Formula  Symmetry  System  Theory  Remark  Energy per atom referenced to the Imm2 structure [meV per atom]
Ca3ZnO4  No. 221  -  LDA (VWN)  doubtful: it includes the strain energy of another functional's geometry  -59.25
Mg2CdWTe6  No. 87  -  LDA  doubtful: it includes the strain energy of another functional's geometry  98.52
zinc-blende Si0.5Ge0.5  -  -  r2SCAN  -  4.06
4H-SiC  No. 186  started as P63mc (form 2)  PBE  doubtful: it includes the strain energy of another functional's geometry  -677.3
ordered Sn0.5Ge0.5  No. 186  -  r²SCAN+SOC  doubtful: it includes the strain energy of another functional's geometry  -24.68
MgSiO3  No. 44  started as Cm  PBE  -  0.00